First-principles data

Compound	Symmetry	Case	Functional	ΔE_ads of undissociated NH₃ at the r²SCAN level [eV]
BaAu₃In₃(0 0 1)	Pmmn, orthorhombic	-	DFT (r2SCAN)	-0.63
InZr₃N₂(10-10)	P6₃/mmc, hexagonal	-	DFT (r2SCAN)	-0.96
LaZn4Ga3	P4/mmm	(102) surface	DFT (r2SCAN)	-0.88
TiNb₄C₄(1 0 1)	C2/m, monoclinic	-	DFT (r2SCAN)	-0.96
MgCuSn(1 1 1)	F-43m, cubic	-	DFT (r2SCAN)	-1.00
Hf4Co7Ge6	Im-3m	(211) surface	DFT (r2SCAN)	-1.47
CaCe2P3	P-3m1	(10-12) surface	DFT (r2SCAN)	-0.84
LiTbCu2P2	P-3m1	(0001) surface	DFT (r2SCAN)	-0.71
Ba₄Mg(0 0 1)	I4/mmm, tetragonal	-	DFT (r2SCAN)	-0.53
O-Ti₂NbAl(1 1 0)	-	-	DFT (r2SCAN)	-1.28
SrCu₂Ga₃(1 0 0)	Cmcm, orthorhombic	-	DFT (r2SCAN)	-0.72
Y5TeSe4	C2/m	(101) surface	DFT (r2SCAN)	-1.01